First-principles data

the reaction Co(EtCp)* + O* → Co(cyclo[C(CHCH3)CHCHCHCH])* + OH* on Co(0001) by r2SCAN+rVV10//rev-vdW-DF2 (remark: this method puts whole depositions too far uphill) -> ΔEr (each adsorbed species calculated separately) 0.21 eV
amorphous Si3N4, surface groups: 4.3 NH2/nm² + 4.3 NH/nm², reaction N-H* + Si(nBu)(OH)3 → N-Si(nBu)(OH)2* + H2O (Si(nBu)(OH)3 = butyltrihydroxysilane), simulation cell cross-section 1.16 nm² by ωB97M-V//r2SCAN+rVV10 (remark: not checked against measurements; its edge-sharing tetrahedra may be unusually reactive; one patch of a glass that a learned potential made; the slab has a lower form) -> reaction energy with the products still adsorbed, referenced to the separated reactants -0.88 eV, E(separated products) − E(separated reactants) -0.35 eV, gaseous product desorption energy 0.53 eV
elementary step MoOCl4(ads) + Si(ads) → MoOCl3(ads) + SiCl(ads) on the Si-terminated (110) surface of Mo5Si3 by optB88-vdW//rev-vdW-DF2 (remark: this method puts whole depositions too far uphill; a bond is so stretched that an adsorbate may be little more than its pieces) -> ΔEr (each adsorbed species calculated separately) -1.13 eV
CH3NCNCH2(ads) → CH3NCN(ads) + CH2(ads) on CoSi2(111) with Si termination by r2SCAN+rVV10//rev-vdW-DF2 (remark: not checked against measurements) -> ΔEr (each adsorbed species calculated separately) -0.33 eV
Al(N(CH3)2)2F* → Al(N(CH3)2)2* + F* on the Al-terminated RuAl(100) surface by rev-vdW-DF2 (remark: this method puts whole depositions too far uphill) -> ΔEr (each adsorbed species calculated separately) 0.89 eV
a-TiO2 (4.1 OH/nm²), reaction O-[C6H11]* + HfCl4 → O-HfCl3* + [C6H11]Cl at a full inhibitor layer of 3-hexyne (bound by hexyne + H* → C6H11*; 2.7 per nm²), less one molecule per cell,, simulation cell cross-section 1.46 nm² by optB88-vdW//r2SCAN+rVV10 (remark: not checked against measurements; one patch of a glass that a learned potential made) -> reaction energy with the products still adsorbed, referenced to the separated reactants -1.04 eV
clean InP(110), reaction As (adatom) + P (top layer) → As (top layer) + P (adatom) (an adatom's exchange into the top layer), 1.47 nm² cell by RPBE//r2SCAN+rVV10 (remark: not checked against measurements) -> energy of the products relative to the reactants 0.34 eV, ΔE_rxn, product at the best site found 0.01 eV
reaction WCp2* + O* → W(Cp)* + cyclo[CH(O)CHCHCHCH]* on W(110) by r2SCAN+rVV10//rev-vdW-DF2 (remark: this method puts whole depositions too far uphill) -> ΔEr (each adsorbed species calculated separately) 1.66 eV
F atom transfer from adsorbed SiF2 to the Si-terminated (112) surface of tetragonal MoSi2, leaving SiF* by rev-vdW-DF2 (remark: not checked against measurements; the surface itself rearranges) -> ΔEr (each adsorbed species calculated separately) -0.12 eV
clean molybdenum (110) surface, reaction Mo(NtBu)2(NMe2)2 → Mo(NtBu)2(NMe2)* + NMe2* (Mo(NtBu)2(NMe2)2 = bis(tert-butylimido)bis(dimethylamido)molybdenum) at a full inhibitor layer of acetylacetone (enol) (bound by Hacac → C5H7O2* + ½ H2; 3.3 per nm²), less one molecule per cell,, simulation cell cross-section 1.54 nm² by rev-vdW-DF2//r2SCAN+rVV10 (remark: not checked against measurements; a product has no bond to the surface, and might desorb) -> reaction energy with the products still adsorbed, referenced to the separated reactants -0.22 eV
scission of CH2CNH* into CH2CN* and H* on the (100) face of the δ phase of Ni2Si terminated by Ni (axes b < a < c) by RPBE//rev-vdW-DF2 (remark: not checked against measurements) -> ΔEr (each adsorbed species calculated separately) -0.03 eV
loss of one H atom from adsorbed CH3CH2OH to the Ir(111) surface, leaving CH3CHOH* and H*, at a fluorine precoverage of 11.6 atoms per nm², cell cross-section 1.03 nm^2 by optB88-vdW//rev-vdW-DF2 (remark: not checked against measurements) -> ΔEr (each adsorbed species calculated separately) 0.02 eV
organosilicate glass (SiCOH) with two methyl groups to three Si (modelled as Si27C18O45H54), reaction Si-CH3 + H2O → Si-OH + CH4 of one molecule with one Si-CH3 bond, at one 1.83 Å bond picked as typical, with the attacked Si bonded to 3 O and 1 C, and the leaving C to 3 H and 1 Si at angles of 108°, 111° and 113° to the bond by PBE0-D3(BJ) on r2SCAN+rVV10 geometries (remark: the same calculation in r2SCAN+rVV10 missed its lab check on reaction energies; the glass is a bond-switching model) -> reaction energy (relative to the gas-phase molecule and pristine glass, by-product in the gas phase, negative if exothermic) -1.18 eV
SiCl2F* → SiCl2* + F* on the Si-terminated NbSi2(10-12) surface by optB88-vdW//rev-vdW-DF2 (remark: not checked against measurements) -> ΔEr (each adsorbed species calculated separately) 0.15 eV
reaction Ru(CH3C(O)CHC(CH2)O)(acac)(CO)2* → Ru(acac)(CO)2* + CH3C(O)CHC(CH2)O* on Ru(0001), acac: acetylacetonate by r2SCAN+rVV10//rev-vdW-DF2 (remark: this method puts whole depositions too far uphill) -> ΔEr (each adsorbed species calculated separately) -0.58 eV
a-HfO2 (6.7 OH/nm²), reaction [C2H3O2]* + Hf(OtBu)4 → OtBu* + [C2H3O2]Hf(OtBu)3* (Hf(OtBu)4 = tetrakis(tert-butoxo)hafnium) at a full inhibitor layer of acetic acid (bound by AcOH + OH* → C2H3O2* + H2O; 6.7 per nm²), less one molecule per cell,, simulation cell cross-section 1.19 nm² by ωB97M-V//r2SCAN+rVV10 (remark: not checked against measurements; one patch of a glass that a learned potential made; other bonds change too) -> reaction energy with the products still adsorbed, referenced to the separated reactants -1.05 eV
the reaction cyclo[CH(SiI3)CHCHCHCH]* → (Cp)* + SiI3* on Si-terminated Mo3Si(110) by r2SCAN+rVV10//rev-vdW-DF2 (remark: not checked against measurements) -> ΔEr (each adsorbed species calculated separately) -0.60 eV
SiOCH model surface of methylated a-SiO2 (2.8 Si-CH3/nm², 1.4 OH/nm²), reaction [C2H3O2]* + Ru(EtCp)(dmpd) → dmpd* + [C2H3O2]Ru(EtCp) (Ru(EtCp)(dmpd) = (2,4-dimethylpentadienyl)(ethylcyclopentadienyl)ruthenium) at a full inhibitor layer of acetic acid (bound by AcOH + OH* → C2H3O2* + H2O; 0.7 per nm²), simulation cell cross-section 1.45 nm² by r2SCAN+rVV10 (remark: not checked against measurements; one patch of a glass that a learned potential made; the slab may have a lower form) -> reaction energy with the products still adsorbed, referenced to the separated reactants 0.56 eV, E(separated products) − E(separated reactants) 2.09 eV
reaction BH3* + F* → BH2* + HF* on the Rh(111) surface by rev-vdW-DF2 (remark: not checked against measurements) -> ΔEr (each adsorbed species calculated separately) 0.09 eV
reaction AlH3F* + TiF3* → TiHF3* + AlH2F* on the Al-terminated Al3Ti(110) surface by rev-vdW-DF2 (remark: this method puts whole depositions too far uphill) -> ΔEr (each adsorbed species calculated separately) -0.62 eV
Si(111) whose top-layer Si atoms each carry one H, etch step (*Si)GeI3 + I(g) → *Si• + GeI4(g) (I• breaking the last Ge-Si back bond, from the Ge side), 1.15 nm^2 surface supercell by rev-vdW-DF2//r2SCAN+rVV10 (remark: not checked against measurements; without the halogen atom's spin-orbit coupling) -> energy of reaction between the separated reactants and the separated products 0.04 eV
otherwise H-passivated GaN(0001) slab in which one Al replaces the nearest like top-layer atom not bonded to the reactive site, reaction NH2* + H* → NH3(g) (recombinative desorption) at two neighbouring top atoms (Ga-NH2 and Ga-H), H coverage of 3/4 monolayer, surface supercell of 1.05 nm² by RPBE//r2SCAN+rVV10 (remark: not checked against measurements; the surface rearranged as it relaxed) -> reaction energy ΔEr to the isolated products 2.04 eV, energy change of reaction up to the adsorbed products 0.82 eV, ΔE_des of the gaseous product 1.22 eV
Ti(0001) + 5.1 Cl nm⁻² (terrace), etch step *TiCl3 + *Cl → TiCl4(g) (the Ti is an adatom, and takes Cl from the terrace), 1.19 nm^2 surface supercell by r2SCAN+rVV10 (remark: not checked against measurements; r2SCAN+rVV10's magnetism here may be an artefact) -> overall reaction energy to the desorbed products 5.52 eV, ΔE to the adsorbed final state, prior to desorption 0.29 eV, energy change on desorption of the gaseous product 5.23 eV
the reaction (Cp)* → CHCHCHCHCH* on Si-terminated MnP-type RhSi(011) (axes b < a < c) by r2SCAN+rVV10//rev-vdW-DF2 (remark: not checked against measurements) -> ΔEr (each adsorbed species calculated separately) 0.33 eV
a-Al2O3 (7.2 OH/nm²), reaction O-H* + PCl3 → O-PCl2* + HCl, simulation cell cross-section 1.11 nm² by ωB97M-V//r2SCAN+rVV10 (remark: not checked against measurements; one patch of a glass that a learned potential made; other bonds change too; the slab has a lower form) -> reaction energy with the products still adsorbed, referenced to the separated reactants -1.77 eV, E(separated products) − E(separated reactants) -1.30 eV, gaseous product desorption energy 0.47 eV
H-elimination step cyclo[C(O)CCHCHCHCHCHCH]* → cyclo[C(O)CCCHCHCHCHCH]* + H* on an Cu(111) slab by r2SCAN+rVV10//rev-vdW-DF2 (remark: not checked against measurements) -> ΔEr (each adsorbed species calculated separately) 0.61 eV
otherwise Cl-covered Si(001)-2×1, reaction Br* + H* → HBr(g) (recombinative desorption) at the two atoms of one dimer (Ge-Br and Ge-H), 2.36 nm² cell by RPBE//r2SCAN+rVV10 (remark: not checked against measurements) -> reaction energy ΔE with the products at infinite separation 1.48 eV, reaction energy (to the adsorbed products, before desorption) 1.35 eV, energy required to desorb the gaseous product 0.13 eV
bare TiN(100) slab, reaction Mo(NMe2)4 → C8H23MoN4* + H* (by C-H scission, on the surface's metal atoms; Mo(NMe2)4 = tetrakis(dimethylamido)molybdenum), simulation cell cross-section 1.16 nm² by RPBE//r2SCAN+rVV10 (remark: not checked against measurements; other bonds change too) -> reaction energy with the products still adsorbed, referenced to the separated reactants 0.38 eV
amorphous MoO3 with an OH density of 4.1 nm⁻², as a model of native Mo oxide, reaction O-H* + RuO4 → O* and (RuO4·H)*, simulation cell cross-section 1.46 nm² by r2SCAN+rVV10 (remark: not checked against measurements; one patch of a glass that a learned potential made) -> reaction energy with the products still adsorbed, referenced to the separated reactants 0.45 eV
the reaction Sc(cyclo[CCHCHCHCH])Cp2* → ScCp2* + cyclo[CCHCHCHCH]* on Al/Sc-terminated Al3Sc(111) by optB88-vdW//rev-vdW-DF2 (remark: this method puts whole depositions too far uphill; the surface itself rearranges) -> ΔEr (each adsorbed species calculated separately) 0.25 eV
cyclo[C(CH2CH3)(SiCl3)CHCHCHCH]* → EtCp* + SiCl3* on Ni/Si-terminated NiSi(111) by optB88-vdW//rev-vdW-DF2 (remark: not checked against measurements) -> ΔEr (each adsorbed species calculated separately) -1.28 eV
bare tetragonal W2N(001), of the β-Mo2N type, reaction H2 → H* + H* (with one H going to the surface's N), 1.46 nm² cell by r2SCAN+rVV10 (remark: not checked against measurements; the slab has a lower form) -> reaction energy before product desorption, relative to the separated reactants, with the surface annealed -0.42 eV